Computed values

According to r²SCAN+rVV10, the ligand transfer F* + In(CH3)3 → CH3* + InF(CH3)2, which hands CH3 to the added Al atom (originally bonded to 5 F) on AlF₃/α-AlF₃(011̄2) with one AlF₃ unit added (lateral cell area of 1.92 nm²) has a length of the new C-Al bond in the product of 1.91 Å.